DFT results

Task: estimate the MACE-MPA-0 (machine-learned potential) result for Cu₄MgO₅ (space group I-4).
Answer: compression modulus 104 GPa

Q: What does MACE-MPA-0 (machine-learned potential) give for AlInSc₂O₆ (space group R3)?
A: The compression modulus is 168 GPa.